First-principles data

At the DFT-PBEsol level, the (301)[010] symmetric tilt grain boundary in β-Sn (remark: not checked against measurements; the work of separation may be too high; may depend on the cell's size) shows a work of separation of the interface of 1.03 J/m^2.

According to RPBE, fcc Al Σ5 (310)[001] symmetric tilt grain boundary (remark: not checked against measurements) has a work of separation of the interface of 1.41 J/m^2.

At the DFT-r2SCAN level, the Σ19 (331) twin boundary in B20 CoSi (remark: not checked against measurements; r2SCAN probably overstates its magnetism; the boundary was relaxed in a higher electronic state) shows a work of separation of the interface of 3.19 J/m^2.

According to DFT-HSE06, the (101) twin boundary in m-ZrO2 (remark: not checked against measurements; a lower structure may exist) has a work of separation of the interface of 2.61 J/m^2.

According to RPBE, the C54 TiSi2(001) / 7.7 F atoms per nm² / bcc Mo(110) junction (listed from the bottom up, matched at 4:11 surface cells, strained by up to 2%, each crystal's close-packed rows turned from the last one's by 13°, with a the shortest axis and c the longest) (remark: the same calculation in r2SCAN missed its lab check; an idealized interface; the parted faces rebuild; a lower structure may exist) has a lowest work of separation over all cuts of 0.92 J/m^2.

At the DFT-r2SCAN level, the Σ7 (321)[-111] symmetric tilt grain boundary in fcc Cu (remark: not checked against measurements) shows a work of separation of the interface of 2.79 J/m^2.

According to DFT-HSE06, the Σ51 (551)[1-10] symmetric tilt grain boundary in rock-salt MgO (remark: not checked against measurements; a lower structure may exist) has a work of separation of the interface of 2.00 J/m^2.

At the DFT-PBEsol level, the Σ41 (540)[001] symmetric tilt grain boundary in diamond-cubic Si (remark: not checked against measurements; may depend on the cell's size) shows a work of separation of the interface of 2.60 J/m^2.

At the DFT-r2SCAN level, fcc-Rh(111)/S/fcc-Rh(111) with an interfacial S areal density of 3.6 nm⁻² (listed from the bottom up, close-packed rows parallel, the two leads aligned) (remark: this method missed its lab check; an idealized interface; the parted faces rebuild; it has moments that may be an artifact) shows a lowest work of separation over all cuts of 3.34 J/m^2.

At the DFT-r2SCAN level, hcp-Re symmetric tilt GB, GB plane (10-16), tilt axis [1-210] (remark: not checked against measurements; may depend on the cell's size) shows a work of separation of the interface of 5.13 J/m^2.

According to DFT-PBEsol, a (11-24) twin in MoP (WC prototype) (remark: not checked against measurements) has a work of separation of the interface of 3.64 J/m^2.

According to DFT-r2SCAN, the Σ9 (221)[1-10] STGB in fcc Au (remark: not checked against measurements) has a work of separation of the interface of 1.64 J/m^2.